{"compound": "4H-SiC (P63mc) with Sb on 2.08% of the Si sites (1.0×10²¹ cm⁻³)", "system": "periodic array of neutral dopants, site beside 4 C (hexagonal), at the undoped r2SCAN lattice, site symmetry 3m, no spin-orbit coupling", "method": "HSE06 on r²SCAN geometries", "remark": "not checked against measurements; another form is close in energy, and other methods may prefer it", "rms electron–impurity matrix element times supercell volume at momentum transfer 1.18 Å⁻¹, 0.00 eV from the band edge [eV Å³]": 15}